Formula & System & Functional & Remark & Core-level Si 2p3/2 binding-energy shift (relative to Si bonded to 3 O and C in gaseous SiPh(OMe)3) [eV] \\
\hline
amorphous SiO$_2$ surface with OH at an areal density of 4.1 nm⁻² & Si atom (in C7H9O2Si; bonded to 2 O and C, and to O of the surface) of the adsorbed product of the step O-SiPh(OMe)2* + H2O → O-SiPh(OH)(OMe)* + MeOH (earlier: SiPh(OMe)3 binds at O-H and loses OMe as MeOH), θ = 0.69 nm⁻² & HSE06 ΔSCF on r²SCAN+rVV10 geometries & not checked against measurements; one small patch, and a learned potential made the glass; the surface is metastable, as it has a lower form; the product may have lower forms & 0.89 \\